{"compound": "initially bare α-quartz SiO2(0001), closed by siloxane bridges, after adsorbing 4.9 HBr per nm²", "system": "1.44 nm² cell", "method": "r²SCAN+rVV10", "remark": "a rebuilt layer, which a real surface needn't reach; from a provisional projection", "avg. ICOHP (O–Si back bonds, intact), before modification, surface O binding 1 added H [eV]": -9.01, "mean ICOHP of the intact O–Si back bonds after modification, for surface O bonded to 1 added H [eV]": -9.13}
{"compound": "Si(100)-(2×1), with one H on each dimer atom, after replacing 1.7 H per nm² by Cl", "system": "1.18 nm² cell", "method": "r²SCAN+rVV10", "remark": "from a provisional projection", "mean ICOHP in the starting surface of the silicon–silicon back bonds that remain intact, surface Si subsequently bonded to 1 added Cl [eV]": -5.35, "bond-averaged ICOHP for intact back bonds from surface Si with 1 added Cl to neighboring Si, after modification [eV]": -5.32}
{"compound": "initially clean beta-Si3N4(10-10) after adsorption of 6.8 × 10¹⁴ HCl molecules/cm²", "system": "cell area 1.32 nm²", "method": "r²SCAN+rVV10", "remark": "a rebuilt layer, which a real surface needn't reach; from a provisional projection", "avg. ICOHP (N–Si back bonds, intact), before modification, surface N binding 1 added H [eV]": -9.57, "mean ICOHP of the intact N–Si back bonds after modification, for surface N bonded to 1 added H [eV]": -8.49}